First-principles data

Sc2CrAuC (P4/mmm) by r2SCAN with spin–orbit coupling -> orbital moment of Sc for c-axis magnetisation -0.008 μ_B, orbital moment of Cr for c-axis magnetisation -0.011 μ_B, orbital moment of Au for c-axis magnetisation 0.037 μ_B, Sc orbital moment for magnetization along the a axis 0.006 μ_B, Au orbital moment for magnetization along the a axis 0.025 μ_B
tetragonal TaP(001) on top of rhombohedral Ba2PCl(10-14) by r2SCAN+rVV10 (remark: this method failed a lab check: work of separation) -> ideal work of separation 0.97 J m-2
IrYGe2 (No. 71), hole-type charge carriers by HSE06 with spin–orbit coupling -> thermoelectric power at room temperature and a carrier density of 1e+20 cm⁻³ -7 μV K⁻¹
ZrBiCa2O6 (No. 146) by HSE -> calculated direct gap Eg^dir 1.18 eV, calculated E_gap with SO coupling 1.04 eV
Au2RhHf (No. 59), 197Au Mössbauer effect by r²SCAN -> quadrupolar splitting for Au -0.39 mm/s, EFG tensor eigenvalue Vzz for Au -3.66 ×10²¹ V/m², Au quadrupolar asymmetry parameter ηQ 0.16
Ba4P2I (R-3m) by r2SCAN+rVV10 -> total DOS at the Fermi energy 0.12 per eV per atom, bare electronic specific heat coefficient γ 2.03 mJ/(mol K²)
LaCO3F (No. 189), Ca incorporated on the La sublattice, growth conditions giving the lowest defect formation energy by r2SCAN with HSE06 band edges (remark: further charges may be stable; The perfect crystal gains by a distortion that a defect or a carrier set off in another calculation, so it is probably unstable at 0 K, and these numbers are for the undistorted form) -> ΔHf (EF = E_VBM + Eg/2) -0.82 eV
EuSrI4 (No. 10) by r2SCAN+U -> Weiss temperature θW 0.93 K
PtSr2N2 (No. 139) by r2SCAN with spin–orbit coupling -> orbital moment of Pt for c-axis magnetisation 0.068 μ_B, orbital moment of N for c-axis magnetisation -0.033 μ_B, Pt orbital moment for magnetization along [1 −1 0] 0.150 μ_B, N orbital moment for magnetization along [1 −1 0] 0.021 μ_B
AuMgLaSi2 (No. 119), 197Au Mössbauer effect by r²SCAN -> quadrupolar splitting for Au -0.34 mm/s, EFG tensor eigenvalue Vzz for Au -3.17 ×10²¹ V/m², Au quadrupolar asymmetry parameter ηQ 0.00
RuInSr2O6 (No. 225) by r2SCAN with spin–orbit coupling -> orbital moment of Ru for c-axis magnetisation -0.022 μ_B, Ru orbital moment for magnetization along the a axis -0.020 μ_B
InRb6S4 (No. 186) by r2SCAN+rVV10 -> total magnetic moment per atom 0.00 μB per atom
IrKP (No. 129) by r2SCAN+rVV10 -> abs(CQ) for Ir 173 MHz, highest ν_NQR(Ir) 86.5 MHz
TaRhSr2O6 (No. 87), W incorporated on the Ta sublattice by HSE -> (-/0) charge transition level above the VBM 2.54 eV, (-/0) charge transition level below the CBM 0.48 eV
SnGe7Te8 (No. 160), Ge vacancy, Wyckoff position 3a at (0, 0, 0.5), chemical potentials most favourable to the defect by r2SCAN+rVV10 with HSE06 band edges (remark: Its formation energy is below zero at every Fermi level, so either the crystal takes up this defect in bulk, or a competing phase that would limit it isn't listed) -> charge-state 0 formation energy (EF at the VB maximum) -0.28 eV, charge-state -1 formation energy (EF at the VB maximum) -0.28 eV, charge-state -2 formation energy (EF at the VB maximum) -0.27 eV
skutterudite NiP3 by r²SCAN -> position of the lowest plasmon resonance 20.77 eV
Zn2SrBa (No. 26) by r²SCAN -> Ba-5d N(EF) per eV per Ba atom 0.60, Sr-4d N(EF) per eV per Sr atom 0.39, Zn-3d N(EF) per eV per Zn atom 0.003
PdCoTe6 (No. 2) by r²SCAN -> EFG tensor eigenvalue Vzz for Co -1.17 ×10²¹ V/m², Co quadrupolar asymmetry parameter ηQ 0.85, abs(CQ) for Co 11.9 MHz, highest ν_NQR(Co) 2.35 MHz, EFG tensor eigenvalue Vzz for Pd 1.31 ×10²¹ V/m², Pd quadrupolar asymmetry parameter ηQ 0.17
Sc6CSb2 (No. 225) by r²SCAN -> T_Curie 258 K
IrAgRbF6 (No. 5) by r²SCAN -> EFG tensor eigenvalue Vzz for Ir -43.0 ×10²¹ V/m², Ir quadrupolar asymmetry parameter ηQ 0.08, abs(CQ) for Ir 848 MHz, highest ν_NQR(Ir) 424 MHz
SnIrCa (No. 129) by r2SCAN+rVV10 -> EFG tensor eigenvalue Vzz for Ir 2.28 ×10²¹ V/m², Ir quadrupolar asymmetry parameter ηQ 0.00
HgCd2Te3 (Cc) by r2SCAN+rVV10 -> root-mean-square displacement of Hg along one axis at 0 K 0.049 Å, root-mean-square displacement of Cd along one axis at 0 K 0.050 Å, root-mean-square displacement of Te along one axis at 0 K 0.043 Å
Mn5Rh (Amm2) by r2SCAN with spin–orbit coupling -> orbital moment of Rh for c-axis magnetisation 0.013 μ_B, orbital moment μL of Rh for b-axis magnetisation 0.013 μ_B
orthorhombic Ta2ZnO6, Mn incorporated on the Zn sublattice, growth conditions giving the lowest defect formation energy by r2SCAN with HSE06 band edges -> ΔHf (EF = E_VBM + Eg/2) -0.16 eV